According to DFT (r2SCAN), Y3Mg2Pd3 [P6_3/mcm] has a highest Pd NQR frequency of 44.6 MHz.